Calculations on CdAs2 (I4122) (temperature: 300) with Boltzmann equation in PET-MAD, on a structure that the potential relaxed and DFT didn't yield a share of the lattice thermal conductivity that is tunnelling between modes at 300 K by the Boltzmann equation in a learned potential of 2.70 %, a share of the heat-carrying phonons' scattering that is by four-phonon collisions at 300 K by the Boltzmann equation in a learned potential of 12.0 %, a free path beyond which half of the heat is carried at 300 K by the Boltzmann equation in a learned potential of 45.7 nm, a lattice thermal conductivity along a at 300 K by the Boltzmann equation in a learned potential of 2.53 W/(m K), a lattice thermal conductivity along b at 300 K by the Boltzmann equation in a learned potential of 2.53 W/(m K) and a lattice thermal conductivity along c at 300 K by the Boltzmann equation in a learned potential of 4.23 W/(m K).

Calculations on Li<sub>3</sub>TaO<sub>4</sub> (lithium tantalum oxide) (No. 217) (temperature: 300) with Boltzmann equation in PET-MAD, on a structure that the potential relaxed and DFT didn't yield a share of the lattice thermal conductivity that is tunnelling between modes at 300 K by the Boltzmann equation in a learned potential of 16.88 %, a share of the heat-carrying phonons' scattering that is by four-phonon collisions at 300 K by the Boltzmann equation in a learned potential of 3.6 %, a free path beyond which half of the heat is carried at 300 K by the Boltzmann equation in a learned potential of 36.5 nm, a lattice thermal conductivity along a at 300 K by the Boltzmann equation in a learned potential of 4.06 W/(m K), a lattice thermal conductivity along b at 300 K by the Boltzmann equation in a learned potential of 4.06 W/(m K) and a lattice thermal conductivity along c at 300 K by the Boltzmann equation in a learned potential of 4.06 W/(m K).

Calculations on ZrSnO<sub>4</sub> (zirconium tin oxide) (No. 119) (temperature: 300) with Boltzmann equation in PET-MAD, on a structure that the potential relaxed and DFT didn't yield a share of the lattice thermal conductivity that is tunnelling between modes at 300 K by the Boltzmann equation in a learned potential of 1.55 %, a share of the heat-carrying phonons' scattering that is by four-phonon collisions at 300 K by the Boltzmann equation in a learned potential of 5.6 %, a free path beyond which half of the heat is carried at 300 K by the Boltzmann equation in a learned potential of 44.0 nm, a lattice thermal conductivity along a at 300 K by the Boltzmann equation in a learned potential of 23.11 W/(m K), a lattice thermal conductivity along b at 300 K by the Boltzmann equation in a learned potential of 23.11 W/(m K) and a lattice thermal conductivity along c at 300 K by the Boltzmann equation in a learned potential of 11.35 W/(m K).

Calculations on MgTiTeO<sub>6</sub> (No. 102) (temperature: 300) with Boltzmann equation in PET-MAD, on a structure that the potential relaxed and DFT didn't yield a share of the lattice thermal conductivity that is tunnelling between modes at 300 K by the Boltzmann equation in a learned potential of 3.48 %, a share of the heat-carrying phonons' scattering that is by four-phonon collisions at 300 K by the Boltzmann equation in a learned potential of 2.8 %, a free path beyond which half of the heat is carried at 300 K by the Boltzmann equation in a learned potential of 61.8 nm, a lattice thermal conductivity along a at 300 K by the Boltzmann equation in a learned potential of 13.60 W/(m K), a lattice thermal conductivity along b at 300 K by the Boltzmann equation in a learned potential of 13.60 W/(m K) and a lattice thermal conductivity along c at 300 K by the Boltzmann equation in a learned potential of 13.33 W/(m K).

With Boltzmann equation in PET-MAD, on a structure that the potential relaxed and DFT didn't, we obtain for ZnGeN<sub>2</sub> (No. 122) (temperature: 300, grain: 20) a share of the lattice thermal conductivity that is tunnelling between modes at 300 K by the Boltzmann equation in a learned potential of 0.56 %, a share of the heat-carrying phonons' scattering that is by four-phonon collisions at 300 K by the Boltzmann equation in a learned potential of 3.0 %, a free path beyond which half of the heat is carried at 300 K by the Boltzmann equation in a learned potential of 304.1 nm, a lattice thermal conductivity along a at 300 K by the Boltzmann equation in a learned potential of 62.83 W/(m K), a lattice thermal conductivity along b at 300 K by the Boltzmann equation in a learned potential of 62.83 W/(m K) and a lattice thermal conductivity along c at 300 K by the Boltzmann equation in a learned potential of 67.66 W/(m K).

With Boltzmann equation in PET-MAD, on a structure that the potential relaxed and DFT didn't, we obtain for Li<sub>2</sub>CuAlP<sub>2</sub> (lithium copper aluminum phosphide) (No. 115) (temperature: 300) a share of the lattice thermal conductivity that is tunnelling between modes at 300 K by the Boltzmann equation in a learned potential of 5.63 %, a share of the heat-carrying phonons' scattering that is by four-phonon collisions at 300 K by the Boltzmann equation in a learned potential of 9.0 %, a free path beyond which half of the heat is carried at 300 K by the Boltzmann equation in a learned potential of 41.1 nm, a lattice thermal conductivity along a at 300 K by the Boltzmann equation in a learned potential of 3.98 W/(m K), a lattice thermal conductivity along b at 300 K by the Boltzmann equation in a learned potential of 3.98 W/(m K) and a lattice thermal conductivity along c at 300 K by the Boltzmann equation in a learned potential of 2.86 W/(m K).

Calculations on Fe<sub>3</sub>InO<sub>6</sub> (iron indium oxide) (No. 206) (temperature: 300, grain: 50) with Boltzmann equation in PET-OMat, on a structure that the potential relaxed and DFT didn't yield a share of the lattice thermal conductivity that is tunnelling between modes at 300 K by the Boltzmann equation in a learned potential of 15.74 %, a share of the heat-carrying phonons' scattering that is by four-phonon collisions at 300 K by the Boltzmann equation in a learned potential of 3.8 %, a free path beyond which half of the heat is carried at 300 K by the Boltzmann equation in a learned potential of 74.6 nm, a lattice thermal conductivity along a at 300 K by the Boltzmann equation in a learned potential of 6.45 W/(m K), a lattice thermal conductivity along b at 300 K by the Boltzmann equation in a learned potential of 6.45 W/(m K) and a lattice thermal conductivity along c at 300 K by the Boltzmann equation in a learned potential of 6.45 W/(m K).

With Boltzmann equation in PET-MAD, on a structure that the potential relaxed and DFT didn't, we obtain for HgBe<sub>3</sub>Te<sub>4</sub> (mercury beryllium telluride) (No. 115) (temperature: 300) a share of the lattice thermal conductivity that is tunnelling between modes at 300 K by the Boltzmann equation in a learned potential of 1.70 %, a share of the heat-carrying phonons' scattering that is by four-phonon collisions at 300 K by the Boltzmann equation in a learned potential of 10.5 %, a free path beyond which half of the heat is carried at 300 K by the Boltzmann equation in a learned potential of 31.4 nm, a lattice thermal conductivity along a at 300 K by the Boltzmann equation in a learned potential of 5.97 W/(m K), a lattice thermal conductivity along b at 300 K by the Boltzmann equation in a learned potential of 5.97 W/(m K) and a lattice thermal conductivity along c at 300 K by the Boltzmann equation in a learned potential of 2.08 W/(m K).

With Boltzmann equation in PET-MAD, on a structure that the potential relaxed and DFT didn't, we obtain for Be9S10 (C2) (temperature: 300) a share of the lattice thermal conductivity that is tunnelling between modes at 300 K by the Boltzmann equation in a learned potential of 0.62 %, a share of the heat-carrying phonons' scattering that is by four-phonon collisions at 300 K by the Boltzmann equation in a learned potential of 4.8 %, a free path beyond which half of the heat is carried at 300 K by the Boltzmann equation in a learned potential of 119.3 nm, a lattice thermal conductivity along a at 300 K by the Boltzmann equation in a learned potential of 67.54 W/(m K), a lattice thermal conductivity along b at 300 K by the Boltzmann equation in a learned potential of 69.99 W/(m K) and a lattice thermal conductivity along c at 300 K by the Boltzmann equation in a learned potential of 38.57 W/(m K).

With Boltzmann equation in PET-MAD, on a structure that the potential relaxed and DFT didn't, we obtain for RbLaHgTe<sub>3</sub> (rubidium lanthanum mercury telluride) (No. 62) (temperature: 300) a share of the lattice thermal conductivity that is tunnelling between modes at 300 K by the Boltzmann equation in a learned potential of 22.39 %, a share of the heat-carrying phonons' scattering that is by four-phonon collisions at 300 K by the Boltzmann equation in a learned potential of 18.9 %, a free path beyond which half of the heat is carried at 300 K by the Boltzmann equation in a learned potential of 5.9 nm, a lattice thermal conductivity along a at 300 K by the Boltzmann equation in a learned potential of 0.36 W/(m K), a lattice thermal conductivity along b at 300 K by the Boltzmann equation in a learned potential of 0.63 W/(m K) and a lattice thermal conductivity along c at 300 K by the Boltzmann equation in a learned potential of 0.18 W/(m K).

Calculations on Ba<sub>2</sub>TiO<sub>4</sub> (barium titanium oxide) (No. 14) (temperature: 300) with Boltzmann equation in PET-MAD, on a structure that the potential relaxed and DFT didn't yield a share of the lattice thermal conductivity that is tunnelling between modes at 300 K by the Boltzmann equation in a learned potential of 32.07 %, a share of the heat-carrying phonons' scattering that is by four-phonon collisions at 300 K by the Boltzmann equation in a learned potential of 10.9 %, a free path beyond which half of the heat is carried at 300 K by the Boltzmann equation in a learned potential of 8.0 nm, a lattice thermal conductivity along a at 300 K by the Boltzmann equation in a learned potential of 1.12 W/(m K), a lattice thermal conductivity along b at 300 K by the Boltzmann equation in a learned potential of 1.45 W/(m K) and a lattice thermal conductivity along c at 300 K by the Boltzmann equation in a learned potential of 1.08 W/(m K).

With Boltzmann equation in PET-MAD, on a structure that the potential relaxed and DFT didn't, we obtain for SrGa<sub>2</sub>O<sub>4</sub> (strontium gallium oxide) (No. 4) (temperature: 300) a share of the lattice thermal conductivity that is tunnelling between modes at 300 K by the Boltzmann equation in a learned potential of 20.27 %, a share of the heat-carrying phonons' scattering that is by four-phonon collisions at 300 K by the Boltzmann equation in a learned potential of 11.7 %, a free path beyond which half of the heat is carried at 300 K by the Boltzmann equation in a learned potential of 23.5 nm, a lattice thermal conductivity along a at 300 K by the Boltzmann equation in a learned potential of 2.12 W/(m K), a lattice thermal conductivity along b at 300 K by the Boltzmann equation in a learned potential of 1.73 W/(m K) and a lattice thermal conductivity along c at 300 K by the Boltzmann equation in a learned potential of 2.17 W/(m K).